First-principles data

Compound & Space group & Case & Theory & Remark & Result \\
\hline
CsK3Au2As2 & Pm & - & r²SCAN & doubtful & hole eff. mass (directional harmonic avg.) 2.468 m_e \\
monoclinic La₂Pt₂IBr & No. 12 & - & vdW-DF3-opt1 & doubtful & hole eff. mass (directional harmonic avg.) 0.748 m_e \\
LiHg2BSe4 & I-4 & - & GGA-PBEsol & doubtful & hole eff. mass (directional harmonic avg.) 0.290 m_e \\
ZrPt2S6 & C2/m & - & r²SCAN & - & hole eff. mass (directional harmonic avg.) 1.448 m_e \\
ZnPb3Te4 & P-43m & - & HSE & - & hole eff. mass (directional harmonic avg.) 0.407 m_e \\
orthorhombic BeHgCdTe₃ (beryllium mercury cadmium telluride) & No. 44 & - & r²SCAN & - & hole eff. mass (directional harmonic avg.) 0.198 m_e \\
rhombohedral MgSc₂ZrO₆ (magnesium scandium zirconium oxide) & No. 146 & - & GGA-PBEsol & doubtful & hole eff. mass (directional harmonic avg.) 2.764 m_e \\
RaAuSF & P4/nmm & - & r²SCAN & - & hole eff. mass (directional harmonic avg.) 0.693 m_e \\
Cs2Na2HgAs2 & R-3m & - & mBEEF & doubtful & hole eff. mass (directional harmonic avg.) 1.867 m_e \\
tetragonal CsAgMgTe₂ (cesium silver magnesium telluride) & No. 119 & - & GGA-PBEsol & - & hole eff. mass (directional harmonic avg.) 0.423 m_e; modulus of rigidity (Hill average) 12.59 GPa; VRH Young's modulus 31.96 GPa; c11 51.77 GPa; c12 9.69 GPa \\
orthorhombic Ba₂TiPbO₆ (barium titanium lead oxide) & No. 38 & - & LDA & - & hole eff. mass (directional harmonic avg.) 1.279 m_e \\
PbMg3Se2Te2 & Amm2 & - & BLYP & - & hole eff. mass (directional harmonic avg.) 0.783 m_e \\
Na2YSbSe4 & P2/m & - & r²SCAN & - & hole eff. mass (directional harmonic avg.) 0.415 m_e \\
monoclinic HfZr₂SSe₅ & No. 8 & - & rVV10 & - & hole eff. mass (directional harmonic avg.) 0.457 m_e; modulus of rigidity (Hill average) 22.77 GPa; VRH Young's modulus 56.34 GPa; highest zone-center phonon frequency of the computed cell 279.9 cm-1; mixing energy relative to Zr₃SSe₅ and Hf₃SSe₅ in the P31m structure 0.314 meV atom⁻¹; Poisson's ratio νH in the Hill approximation 0.237 \\
Ba5AsP7 & Cm & - & GGA-PBEsol & - & hole eff. mass (directional harmonic avg.) 0.697 m_e; modulus of rigidity (Hill average) 21.51 GPa; VRH Young's modulus 54.82 GPa; Poisson's ratio νH in the Hill approximation 0.274; polycrystalline P-wave velocity 4.015 km s⁻¹ \\
tetragonal SrCaTi₂N₄ (strontium calcium titanium nitride) & No. 99 & - & GGA-PBEsol & - & hole eff. mass (directional harmonic avg.) 0.345 m_e; modulus of rigidity (Hill average) 36.86 GPa; VRH Young's modulus 101.5 GPa; c11 182.1 GPa; c12 175.9 GPa \\
ScYSe3 & P21/m & - & optB88-vdW & - & hole eff. mass (directional harmonic avg.) 0.522 m_e \\
orthorhombic KAuS₂ (potassium gold sulfide) & No. 47 & - & r²SCAN & - & hole eff. mass (directional harmonic avg.) 0.816 m_e \\
MgCd4Se2Te3 & R3m & - & r2SCAN+rVV10 & - & hole eff. mass (directional harmonic avg.) 0.298 m_e \\
beta-strontium cyanamide & No. 166 & at 4 GPa & rev-vdW-DF2 & - & hole eff. mass (directional harmonic avg.) 0.805 m_e \\
tetragonal Na₂N₃I & No. 127 & - & r²SCAN & doubtful & hole eff. mass (directional harmonic avg.) 0.784 m_e \\
tetragonal BeAl₂Se₄ (beryllium aluminum selenide) & No. 82 & - & r2SCAN+rVV10 & doubtful & hole eff. mass (directional harmonic avg.) 0.485 m_e \\
monoclinic Mg₂Zn₂S₂SeTe & No. 6 & - & r²SCAN & - & hole eff. mass (directional harmonic avg.) 0.427 m_e; highest zone-center phonon frequency of the computed cell 350.8 cm-1; mixing energy relative to Zn₄S₂SeTe and Mg₄S₂SeTe in the Pm structure -2.665 meV atom⁻¹ \\
trigonal Cd₇HgS₈ (cadmium mercury sulfide) & No. 156 & - & r²SCAN & - & hole eff. mass (directional harmonic avg.) 0.421 m_e \\